Calculated properties

- anti-CdI2-type Ti2O [P-3m1, No. 164]: r²SCAN+rVV10 density 5.14 g/cm³, energy above competing phases 8 meV/atom, cohesive energy 6.25 eV/atom, states at Fermi level 0.31 per eV per atom [experimental value: density 5 g/cm³ (hexagonal, X-ray density)]
- Nb3SbS6 [P63/mcm, No. 193]: r2SCAN density 4.84 g/cm³, energy above competing phases 18 meV/atom, cohesive energy 5.05 eV/atom
- KCu4As [Cmcm, No. 63]: r²SCAN+rVV10 density 6.06 g/cm³, energy above competing phases 64 meV/atom, cohesive energy 3.55 eV/atom, states at Fermi level 0.27 per eV per atom
- MnAgSb [P4/nmm, No. 129]: r2SCAN density 6.90 g/cm³, cohesive energy 2.94 eV/atom
- CsHf(OH)5 [P-1, No. 2]: r2SCAN density 4.58 g/cm³, energy above competing phases 35 meV/atom, cohesive energy 4.58 eV/atom
- Nb2CCl2 [P-3m1]: r²SCAN+rVV10 density 5.24 g/cm³, energy above competing phases -20 meV/atom, cohesive energy 6.03 eV/atom, states at Fermi level 0.31 per eV per atom
- YBiO2Br2 [Pmma, No. 51]: r²SCAN+rVV10 density 6.62 g/cm³, energy above competing phases 6 meV/atom, cohesive energy 4.87 eV/atom
- Ca3Mg3PdAl2 [P-62m, No. 189]: LDA density 2.82 g/cm³, states at Fermi level 0.68 per eV per atom
- ordered LiIn0.5Al0.5 [F-43m, No. 216]: PBE density 3.59 g/cm³, energy above competing phases 21 meV/atom, cohesive energy 2.46 eV/atom, states at Fermi level 0.19 per eV per atom
- K2Li2Th3P4 [R-3m, No. 166]: r²SCAN+rVV10 density 5.15 g/cm³, energy above competing phases 37 meV/atom, cohesive energy 4.64 eV/atom, states at Fermi level 0.49 per eV per atom
- AgTiO2F [I4/mcm, No. 140]: optB86b-vdW density 5.95 g/cm³, energy above competing phases 110 meV/atom
- Ba5Sb2Te5F6 [P4mm, No. 99]: rev-vdW-DF2 density 5.61 g/cm³, energy above competing phases 29 meV/atom
- AuTe2Br [Cmcm]: r²SCAN+rVV10 density 7.77 g/cm³, cohesive energy 2.80 eV/atom, states at Fermi level 0.077 per eV per atom
- NaZr2NbN4 [Cmmm, No. 65]: r2SCAN density 6.29 g/cm³, cohesive energy 6.25 eV/atom, states at Fermi level 0.25 per eV per atom
- Ta2ReTe2 [I4/mmm]: r²SCAN+rVV10 density 12.24 g/cm³, energy above competing phases 363 meV/atom, cohesive energy 6.03 eV/atom, states at Fermi level 0.59 per eV per atom
- CaNiPF [P4/nmm, No. 129]: r2SCAN density 4.18 g/cm³, energy above competing phases 38 meV/atom, cohesive energy 4.88 eV/atom, states at Fermi level 0.37 per eV per atom